Computed values

Within HSE06, a (11$\bar{2}$0)-oriented slab of lanthanum iridium arsenide (LaIrAs$_2$) (about 10 Å thick (on the ordered crystal's own axes), with Y for the outermost La) is found to have a calculated E$_{gap}$ of 0.00 eV. A sheet of Sn2PtS5Se in Cm (1 layer) was studied in rVV10, where its calculated E$_{gap}$ equals 1.38 eV. The (11$\bar{2}$0) face of francium potassium hydride (FrK$_2$H$_3$) in #164 (8.3 Å film) was studied in HSE06, where its calculated E$_{gap}$ equals 3.05 eV. Se3S in P1 was studied in PBEsol+D3, where its calculated E$_{gap}$ equals 0.95 eV. Within HSE06, a (110)-oriented slab of intermetallic Ti$_4$FeNi (about 8 Å thick, with Cu for the outermost Fe) is found to have a calculated E$_{gap}$ of 0.00 eV. Ca$_2$BN$_2$F in #62 was studied in r²SCAN, where its calculated E$_{gap}$ equals 3.44 eV. the WSTe(001) surface in #216 (15.2 Å film) was studied in LDA, where its calculated E$_{gap}$ equals 0.00 eV. intermetallic TiTa$_6$W$_5$ in #71 was studied in HSE06, where its calculated E$_{gap}$ equals 0.00 eV. the intermetallic FeCoPd$_4$(101) surface in #123 (10.5 Å film) was studied in PBEsol, where its calculated E$_{gap}$ equals 0.00 eV. The (11-20) surface of CaYS2 in P63/mmc (9.7 Å film) was studied in r²SCAN, where its calculated E$_{gap}$ equals 0.00 eV. Within LDA, intermetallic CeNiBi in #216 is found to have a calculated E$_{gap}$ of 0.00 eV. A (001) film of La4GeSb (about 9 Å thick (on the ordered crystal's own axes), with Bi for the outermost Sb) was studied in HSE06, where its calculated E$_{gap}$ equals 0.00 eV. Within HSE06, a sheet of FeNiSe4 in C2/m (2 layers) is found to have a calculated E$_{gap}$ of 0.00 eV. Within HSE06, the intermetallic LaIr(10$\bar{1}$0) surface in #194 (15.4 Å film) is found to have a calculated E$_{gap}$ of 0.00 eV. The (001) face of strontium iridium gallium germanide (SrIr$_4$Ga$_2$Ge$_4$) in #121 (13.4 Å film) was studied in r²SCAN, where its calculated E$_{gap}$ equals 0.00 eV. The (10$\bar{1}$1) face of nickel germanide (Ni$_3$Ge$_2$) in #166 (8.3 Å film) was studied in HSE06, where its calculated E$_{gap}$ equals 0.00 eV. Within optPBE-vdW, intermetallic Co$_5$Ag$_3$ in #44 is found to have a calculated E$_{gap}$ of 0.00 eV. Ag2BeSnTe4 (100) in I-42m, no. 121 (9.1 Å thick film) was studied in PBEsol, where its calculated E$_{gap}$ equals 0.43 eV. Within HSE12s, the intermetallic Fe$_4$Pt$_2$Pd$_3$(100) surface in #12 (16.0 Å film) is found to have a calculated E$_{gap}$ of 0.00 eV. Within vdW-DF2, the In$_3$AlN$_3$P(11$\bar{2}$0) surface in #156 (8.9 Å film) is found to have a calculated E$_{gap}$ of 0.25 eV. the intermetallic Zr$_2$NbAu(110) surface in #123 (7.3 Å film) was studied in PBEsol, where its calculated E$_{gap}$ equals 0.00 eV. Within HSE06, the (001) surface of In2HfO5 in Cmcm (16.1 Å film) is found to have a calculated E$_{gap}$ of 3.63 eV. CaLaPdAu in F-43m was studied in HSE06, where its calculated E$_{gap}$ equals 0.00 eV. Within HSE06, the MgZn2-type KNa$_2$(10$\bar{1}$0) surface (19.0 Å film) is found to have a calculated E$_{gap}$ of 0.00 eV. Within HSE06, the intermetallic La$_2$CrAl$_3$(10$\bar{1}$0) surface in #194 (4.9 Å film) is found to have a calculated E$_{gap}$ of 0.00 eV. The (11$\bar{2}$0) face of aluminum niobium carbide (AlNbC$_2$) in #166 (6.2 Å film) was studied in HSE06, where its calculated E$_{gap}$ equals 0.34 eV. cesium silver sulfide (CsAgS$_3$) in #15 was studied in LDA, where its calculated E$_{gap}$ equals 1.36 eV. A two-dimensional structure of tantalum niobium silver sulfide (TaNbAgS$_4$) in #156 (1 layer) was studied in HSE03+SOC, where its calculated E$_{gap}$ equals 0.00 eV. the ordered MgSn$_{0.5}$Si$_{0.5}$P$_2$(100) surface in #82 (8.7 Å film) was studied in r²SCAN, where its calculated E$_{gap}$ equals 1.30 eV. Within r²SCAN, Ti6GaC in R-3 is found to have a calculated E$_{gap}$ of 0.00 eV. Within PBEsol, the (010) surface of Fe5Si in Cmmm (17.7 Å film) is found to have a calculated E$_{gap}$ of 0.00 eV. the intermetallic Y$_3$AgZn$_2$(101) surface in #123 (13.4 Å film) was studied in HSE06, where its calculated E$_{gap}$ equals 0.00 eV.